DFT results

r2SCAN run on monoclinic TiPt₆Zn₅ (C2/m, monoclinic) finished: average net Bader charge per Ti atom = 1.64 e, average net Bader charge per Pt atom = -0.79 e, average net Bader charge per Zn atom = 0.62 e